Simulation summary

When gaseous SnCl⁺ (singlet, cation of: tin monochloride) is calculated with ωB97X-D3(BJ), the Sn–Cl interatomic distance is 2.247 Å.
We ran ωB97X-D3(BJ) on gaseous SnCl2(NH2) (name: amidodichlorotin) and found that its Sn–Cl distance (center to ligand) is 2.330 Å, its Sn–N interatomic distance is 2.024 Å, its angle Cl-Sn-Cl is 108 deg and its Cl–Sn–N interatomic angle is 104 deg.
We ran ωB97X-D3(BJ) on gaseous SnCl2(AsH3) (name: (arsine)dichlorotin) and found that its Sn–Cl distance (center to ligand) is 2.400 Å, its Sn–As interatomic distance is 2.822 Å, its As–Sn–Cl interatomic angle is 80 deg and its angle Cl-Sn-Cl is 97 deg.
We ran ωB97X-D3(BJ) on gas-phase ligand exchange between SnCl2 and AlH3 to form SnHCl and AlH2Cl and found that its length of the reacting Sn–Cl bond in the first reactant is 2.35 Å, its first-reactant Mayer bond order for the Sn–Cl bond that undergoes reaction is 1.01, its q(Sn) (Hirshfeld, reactant 1) is 0.49 e, its d(Al–H) of the reacting bond in the second reactant is 1.59 Å, its Mayer bond order of the reacting Al-H bond in the second reactant is 0.95 and its Hirshfeld charge on Al in the second reactant is 0.49 e.
When the Sn(C2H5)Cl3···Al(C2H5)2Cl product complex formed by gas-phase ligand exchange between SnCl4 and Al(C2H5)3 (singlet) is calculated with ωB97X-D3(BJ), the tin–chlorine distance for the bond that the reaction cleaves is 2.93 Å, the Mayer bond order for the tin–chlorine bond that undergoes cleavage in the reaction is 0.29, the aluminum–carbon distance for the bond that the reaction cleaves is 4.13 Å, the Mayer bond order for the aluminum–carbon bond that undergoes cleavage in the reaction is 0.00, the d(Sn–C) for the bond formed by the reaction is 2.11 Å and the tin-carbon bond order from Mayer analysis for the bond that the reaction forms is 1.03.
We ran ωB97X-D3(BJ) on gaseous SnCl2I2 (name: dichlorodiiodotin) and found that its Sn–Cl distance (center to ligand) is 2.293 Å, its Sn–I distance (center to ligand) is 2.601 Å, its angle Cl-Sn-Cl is 107 deg, its Cl–Sn–I interatomic angle is 109 deg and its angle I-Sn-I is 113 deg.
We ran ωB97X-D3(BJ) on gaseous SnCl2(OiPr)⁻ (singlet, anion of: dichloro(isopropoxo)tin) and found that its Sn–Cl distance (center to ligand) is 2.482 Å, its Sn–O interatomic distance is 2.014 Å, its angle Cl-Sn-Cl is 95 deg and its Cl–Sn–O interatomic angle is 95 deg.
When gaseous SnCl4(NHMe2) is calculated with PBE0-D3(BJ), the central-atom-to-ligand Sn-Cl distance is 2.338 Å, the central-atom-to-ligand Sn-N distance is 2.351 Å, the IAO net atomic charge on the central tin atom is 1.28 e and the Q_Bader of the central Sn is 2.11 e.
We ran ωB97X-D3(BJ) on gaseous SnCl2(OH)⁻ (singlet, anion of: dichloro(hydroxo)tin) and found that its Sn–Cl distance (center to ligand) is 2.484 Å, its Sn–O interatomic distance is 2.019 Å, its angle Cl-Sn-Cl is 94 deg and its Cl–Sn–O interatomic angle is 95 deg.
We ran PBE0-D3(BJ) on gaseous SnCl2(NCMe) (NCMe: acetonitrile) and found that its central-atom-to-ligand Sn-Cl distance is 2.417 Å, its central-atom-to-ligand Sn-N distance is 2.507 Å, its IAO net atomic charge on the central tin atom is 0.77 e and its Q_Bader of the central Sn is 1.26 e.
We ran ωB97X-D3(BJ) on gaseous SnCl4(PH3) (name: tetrachloro(phosphine)tin) and found that its Sn–Cl distance (center to ligand) is 2.312 Å, its Sn–P interatomic distance is 2.766 Å, its smallest ∠(Cl–Sn–Cl) is 99 deg, its ∠(Cl–Sn–Cl)_max is 118 deg, its θ_min(Cl–Sn–P) is 81 deg and its largest Cl–Sn–P bond angle is 180 deg.
When gaseous SnCl2(OH2)⁺ (doublet, cation of: aquadichlorotin) is calculated with ωB97X-D3(BJ), the Sn–Cl distance (center to ligand) is 2.275 Å, the Sn–O interatomic distance is 2.214 Å, the angle Cl-Sn-Cl is 118 deg and the Cl–Sn–O interatomic angle is 94 deg.